Simulation summary

DFT-LDA gives a (010) film of VMo2 (about 11 Å thick ({110} on the underlying cubic axes), with Nb for the outermost V) a work function of 4.82 eV.